Calculated properties

Task: estimate the r2SCAN meta-GGA result for a Zn atom (bonded to 4 O; 3.63 Å from the defect) at an O vacancy holding one H (charge +1; as H on metal; the missing O was bonded to 2 Ga and 1 Zn; nearest metals Ga at 1.8 Å, Zn at 2.1 Å, Ga at 2.7 Å, Ga at 3.6 Å and Ga at 3.6 Å) in amorphous Ga-Zn oxide (Ga:Zn = 2:1) (remark: such values missed their lab check; a learned potential made the glass).
Answer: quadrupole coupling C_Q of ⁶⁷Zn 8.2 MHz and field-gradient asymmetry η 0.24

Q: What does HSE06 (relaxed in HSE06) give for the O-site F dopant in low-density a-InGaZnO<sub>4</sub> (5.24 g/cc) (remark: a learned potential made the glass; not checked against measurements)?
A: The standard deviation over sites of the Fermi level, counted upwards from the conduction band minimum, at which the ion takes two electrons and parts into a neutral O vacancy and a distant ion (charge +1) is 0.19 eV.

Q: What does r2SCAN+rVV10//rev-vdW-DF2 give for CH<sub>2</sub>OH* on Ru(0001) bearing 1.9 pre-adsorbed 1,3-cyclohexadiene (chd) molecules per nm² (1.59 nm² cell, chd: 1,3-cyclohexadiene) (remark: the same calculation in rev-vdW-DF2 missed its lab check on clean surfaces)?
A: The formation energy (against CH4(g), H2O(g) and H2(g)) is 0.93 eV.

Task: estimate the rev-vdW-DF2 result for an ordered monolayer of the alcohol C18H38O (R-OH → RO* + ½ H2, R = octadecyl) on clean platinum (111) surface (molecules packed at 3.75 per nm², 1 to a cell) (remark: this kind of calculation missed its lab check; such changes were mostly too negative).
Answer: change in work function on coating -1.12 eV

Task: estimate the r2SCAN+rVV10 result for mixed H/I-terminated Si(110), made from the one-H-per-top-Si-atom surface by replacing 9.6 H per nm² with I (periodic surface cell, 1.25 nm² in area) (remark: a rebuilt layer, which a real surface needn't reach).
Answer: mean Bader charge (added I bonded to 1 Si) -0.51 e and mean I-Si bond length (added I bonded to 1 Si) 2.458 Å

Task: estimate the r2SCAN+rVV10 result for a gain peak (mostly the Si-O stretch of O bonded to Hf and Si) in the infrared difference spectrum (after less before, reacting groups only, field normal to the surface, 20 cm-1 line width) of the step O-Hf(C5H5)(NMe2)(OH)* + H2O → O-Hf(C5H5)(OH)2* + HNMe2 (earlier: HfCp(NMe2)3 binds at O-H and loses NMe2 as HNMe2, then H2O replaces the grafted group's NMe2 with OH, releasing HNMe2) on α-cristobalite SiO<sub>2</sub>(101) with a single-silanol density of 4.9 nm⁻² (computational cell 1.6 nm² in area) (remark: not checked against measurements; the product may have lower forms).
Answer: infrared intensity gained (per cell, as that of one line of the same height) 270 km/mol

Q: What does r2SCAN meta-GGA give for β-Ga<sub>2</sub>O<sub>3</sub>:Ta (C2/m, [Ta] = 9.5×10²⁰ cm⁻³, on 2.5% of Ga sites) (periodic neutral impurity centers of C<sub>1h</sub> symmetry, 6 O in the first coordination shell, pristine r2SCAN lattice vectors, non-SOC calculation) (remark: not checked against measurements)?
A: The shift of the valence band edge on doping (aligned at the host's cores) is -0.046 eV, the spectral weight kept by the valence band edge is 96 %, the share of the valence band edge on Ta is 0.0 %, the spin splitting of the valence band edge (minority minus majority) is 0.001 eV, the shift of the conduction band edge on doping (aligned at the host's cores) is 0.004 eV and the spectral weight kept by the conduction band edge is 93 %.

Q: What does r2SCAN meta-GGA give for a helium interstitial defect in AlTi in P4/mmm, tetragonal (additional low-energy He_i geometry, neighbours Ti ×2 and Al ×2, nearest pristine-lattice Ti site at 1.57 Å) (remark: run without spin, though r2SCAN would give the crystal moments)?
A: The vibrational energy ħω of He in the fixed host (lowest of three modes) is 54 meV, the vibrational energy ħω of He in the fixed host (middle of three modes) is 69 meV and the vibrational energy ħω of He in the fixed host (highest of three modes) is 98 meV.

Q: What does r2SCAN ΔSCF on r2SCAN+rVV10 geometries give for an O atom (bonded to H and C, and to La of the surface; donating an H bond to O) of intact adsorbed hexafluoroacetylacetone (enol) on hydroxylated h-La<sub>2</sub>O<sub>3</sub>(0001) with 10.0 OH nm⁻² (adsorbed at an areal density of 0.83/nm²) (remark: its lab check passed, but had no case like this; one of several forms of this termination; the surface is metastable, as it has a lower form; the substrate's O line converged slowly; a bond of the surface opens)?
A: The initial-state part of the O 1s shift (relative to the substrate's own line) is 2.39 eV.

Task: estimate the r2SCAN+rVV10 result for a shorted FeCAP made of (111)-oriented Pca21 ZrO<sub>2</sub> and Ru(0001) electrodes (6 cation planes thick, hcp Ru strained to fit the film, abrupt single-domain model, polarization counted from cubic fluorite, with 1/2 F added for each outermost cation at its top interface, polarized away from the top interface) (remark: not checked against measurements; includes any change in the interface's reconstruction).
Answer: energy change from the stoichiometric interface (relative to F2 at 0 K, uncorrected) -3.40 eV per F added

Task: estimate the HSE06 ΔSCF result for an O atom (bonded to 1 Si at 1.68 Å and 2 In at 2.11 to 2.29 Å; 2.8 Å from the defect's centre; 0.3 Å into the amorphous SiO2 from the interface) at an O vacancy with added Cl (charge +1; 1.5 Å into the amorphous InGaZnO4 from the interface) in a stack of a-SiO<sub>2</sub>-coated a-InGaZnO<sub>4</sub> (remark: atoms' shifts narrowly missed their lab check; one small model of the interface).
Answer: core-level O 1s binding-energy shift (relative to the same atom without the defect) 0.76 eV

Q: What does PBE0-D4//rev-vdW-DF2 give for solid Mn(hfac)2(H2O)2 (molecular crystal in C2/c with Z = 2 in the primitive cell, ordered approximant of a disordered structure) (remark: the same calculation in rev-vdW-DF2 missed its lab check on differences between like compounds)?
A: The static sublimation energy (no vibrations) is 171.5 kJ/mol, the sublimation enthalpy at 298 K (estimated as the static energy minus 2RT) is 166.5 kJ/mol and the D4 dispersion part of the static sublimation energy is 106.3 kJ/mol.

Q: What does DD-RSH-CAM give for a nickel substitutional on molybdenum in 2H-MoSe<sub>2</sub> in P6<sub>3</sub>/mmc, hexagonal (remark: less sure for a partly filled d or f shell; this method missed its lab check)?
A: The transition level above valence band (0/-1) is 0.47 eV, the transition level below conduction band (0/-1) is 0.92 eV, the transition level above valence band (-1/-2) is 1.08 eV and the transition level below conduction band (-1/-2) is 0.31 eV.

Task: estimate the LAK with a full core hole on r2SCAN geometries result for the mean spectrum of 8 random O atoms in a-InGaZnO (In:Ga:Zn = 1:1:2) (quenched sample no. 8, free of defects, convolved with a 1 eV broadening function, energies calibrated on the observed peak of ZnO) (remark: such values missed their lab check; a learned potential made the glass).
Answer: onset of the O K-edge absorption (where the cross-section reaches 0.25 Mb) 531.62 eV, centroid of the O K-edge absorption (over 528 to 548 eV) 538.40 eV, peak energy of the O K-edge absorption (1st of 2 peaks) 533.9 eV and peak energy of the O K-edge absorption (2nd of 2 peaks) 537.9 eV

Q: What does r2SCAN meta-GGA give for the polar Pca2₁ phase of HfO<sub>2</sub> with 6.25 cat.% Y and compensating vacancies on 1.56% of O sites (biaxially strained (-1%) (001) film, single Hf<sub>30</sub>Y<sub>2</sub>O<sub>63</sub> SQS, coherent polarization reversal through the tetragonal structure) (remark: the same calculation in r2SCAN+rVV10 missed its lab check; real films switch at far lower fields)?
A: The intrinsic coercive field from the path's steepest slope (forward) is 14.9 MV/cm and the intrinsic coercive field from the path's steepest slope (backward) is 12.8 MV/cm.

Q: What does r2SCAN ΔSCF on HSE06 geometries give for a Hf atom (bonded to 5 O at 2.02 to 2.11 Å; 3.3 Å from the defect's centre; 3.5 Å into the amorphous HfO2 from the SiO2/HfO2 interface nearest the channel's lower face) at interstitial H (charge +1; 5.2 Å into the amorphous HfO2 from the SiO2/HfO2 interface nearest the channel's lower face) in a stack of HfO<sub>2</sub> on Si(110) with an interfacial SiO<sub>2</sub> layer (remark: atoms' shifts narrowly missed their lab check; one small model of the interface; includes a wider rearrangement of the stack; a final state kept from drawing electrons into an empty level; the frozen core made Hf's shifts 21% too large in test molecules)?
A: The core-level Hf 4f binding-energy shift (relative to the mean line inside the amorphous HfO2 without the defect) is 0.33 eV.

Q: What does r2SCAN meta-GGA give for Cr<sub>i</sub> migration in zinc-blende BN (path: the lowest for long-range travel, charge 0) (remark: not checked against measurements)?
A: The migration barrier is 4.24 eV, the migration volume (positive if pressure raises the barrier) is 2.7 Å³, the slope of the migration barrier with tensile biaxial strain in the (001) plane (minimum over orientations) is -287 meV/%, the slope of the migration barrier with tensile biaxial strain in the (001) plane (maximum over orientations) is -9 meV/%, the slope of the migration barrier with tensile strain under uniaxial stress along [110] (minimum over orientations) is -308 meV/% and the slope of the migration barrier with tensile strain under uniaxial stress along [110] (maximum over orientations) is 299 meV/%.

Task: estimate the rev-vdW-DF2 result for the reaction SiH3Cl* → SiH3* + Cl* on Ni/Si-terminated NiSi(111) precovered with 1.9 Me-amd per nm² (1.54 nm² cell, Me-amd: N,N'-dimethylacetamidinate) (remark: this method missed its lab check on clean surfaces' barriers; the layer rearranges into a higher form than its reference, and a lower one may exist; the saddle has no imaginary mode on a rigid slab; the search may have missed a lower arrangement of the layer; a lower path, on which other bonds change too, may exist; the barrier may be too low, as DFT didn't follow the whole path; getting through the layer probably has a higher barrier).
Answer: reverse activation barrier from the separately adsorbed products 1.40 eV

Task: estimate the GGA-PBEsol result for N diffusion along the Σ3 (111)[1-10] symmetric tilt grain boundary in fcc Ir (remark: the same calculation in r2SCAN missed its lab check).
Answer: migration barrier of the interstitial N (along [1-10]) 1.90 eV and migration barrier of the interstitial N (along [11-2]) 1.90 eV

Q: What does HSE06 on r2SCAN geometries give for an O atom (bonded to 2 Ga; 2.50 Å from the defect) at an O vacancy holding one H (charge -1; as H on metal; the missing O was bonded to 3 Ga; nearest metals Ga at 1.8 Å, Ga at 1.8 Å, Ga at 1.9 Å, Zn at 3.6 Å and Ga at 3.6 Å) in amorphous gallium zinc oxide with an atomic Ga:Zn ratio of 5:1 (remark: such values missed their lab check; a learned potential made the glass; metals trap two of the electrons)?
A: The quadrupole coupling C_Q of ¹⁷O is -5.51 MHz.

Q: What does LC-ωPBE-D3(BJ)/SMD//B3LYP-D4 give for the oxidative reaction between the HO<sub>2</sub>⁻ ion and the Si–H bond of SiH(SiH<sub>3</sub>)<sub>2</sub>–H (a molecular model of silicon) in aqueous medium (without extra explicit H₂O, c(etchant) = 1 mol/L, stepwise oxidation route) (remark: this method missed its lab check; with so few waters the separated reactants lie too high, so the etchant seems too reactive)?
A: The Gibbs energy of the reactant complex relative to the separated reactants (25 °C) is 25.8 kJ/mol, the Gibbs energy of the intermediate relative to the separated reactants (adduct, 25 °C) is 1.3 kJ/mol, the Gibbs energy of the second transition state relative to the separated reactants (H-O forms, Si-H breaks and O-O breaks, 25 °C) is 78.5 kJ/mol and the Gibbs energy of the product complex relative to the separated reactants (25 °C) is -422.8 kJ/mol.

Q: What does r2SCAN+rVV10 give for the reaction Cl* → Cl(g) (desorption of a radical) at a surface Ga atom on otherwise clean GaP(001)-2×4 with mixed dimers (a neighbouring P bears nothing, 2.36 nm² cell)?
A: The length of the Ga-Cl bond before it breaks is 2.19 Å.

Task: estimate the r2SCAN+rVV10 result for a surface Ta atom (bonded to 5 N, and to Mo of the adsorbate; 0.5 Å below the adsorbate-free surface's top heavy atom) beside the adsorbed product of the step MoO2Cl2 → MoO2Cl* + Cl* on clean c-TaN(100) with a distorted structure (adsorbed at an areal density of 0.65/nm²) (remark: the thin slab distorts; the surface is metastable, as it has a lower form; the program warned about the relaxation's electronic state; the product may have lower forms).
Answer: shortest bond length Ta-N 2.22 Å, longest bond length Ta-N 2.34 Å and bond length Ta-Mo (to the adsorbate) 2.50 Å

Q: What does CCSD(T)//ωB97X-D3(BJ) give for the gas-phase dissociative ionization e⁻ + MgCl(NHtBu) → Mg(NHtBu)⁺ (rearranged) + Cl + 2 e⁻ (remark: not checked against measurements)?
A: The thermochemical threshold energy at 0 K is 11.47 eV.